Q: What does ωB97X-D3(BJ) give for gaseous GaH2(NMe2) (name: (dimethylamido)dihydridogallium)?
A: The Ga–H interatomic distance (central atom to ligand) is 1.560 Å, the r(Ga-N) is 1.816 Å, the H–Ga–H valence angle is 127 degrees and the angle subtended at Ga by H and N is 117 degrees.